Calculated properties

When the reaction (CH3)2NNH2* → N(CH3)2* + NH2* on Ru(0001) precovered with 1.3 PhEt per nm² (1.59 nm² cell, PhEt: ethylbenzene) is calculated with r²SCAN+rVV10//rev-vdW-DF2 (remark: the same calculation in rev-vdW-DF2 missed its lab check on clean surfaces' barriers; any barrier to entering the layer is left out), the energy of the activated complex relative to the reactant in the gas phase is -1.20 eV. When the reaction Ir(EtCp)(chd)* → Ir(EtCp)* + chd* on Ir(111) precovered with 5.6 NH per nm² (1.61 nm² cell, chd: 1,3-cyclohexadiene) is calculated with RPBE//rev-vdW-DF2 (remark: the surface itself rearranges; counts from the reactant's rearranged layer; the top may be too high, as its layer is in a higher form than the reactant's; the search may have missed a lower arrangement of the layer; DFT didn't follow the whole path), the energy of the activated complex relative to the reactant in the gas phase is 3.08 eV.